First-principles data

compound & system & theory & remark & result \\
\hline
gaseous AcOtBu⁻ & doublet, in loosely held pieces, anion of: tert-butyl acetate & ωB97X-D3(BJ) & the ion is at best metastable & lowest net atomic charge on O from Hirshfeld population analysis -0.42 e; maximum Hirshfeld atomic charge q_max(O) -0.40 e; spin population (Hirshfeld) of each oxygen atom 0.00 \\
gaseous AcOnBu⁺ & doublet, rearranged, cation of: butyl acetate & ωB97X-D3(BJ) & - & lowest net atomic charge on O from Hirshfeld population analysis -0.10 e; maximum Hirshfeld atomic charge q_max(O) -0.05 e; lowest Hirshfeld spin population among the oxygen atoms 0.00; most positive spin population of an individual oxygen atom from Hirshfeld analysis 0.08 \\